Simulation summary

La2PdNiCu intermetallic in P21/m, #11, (010) slab, film thickness 14.5 Å by hybrid DFT (HSE06) => workfunction 3.00 eV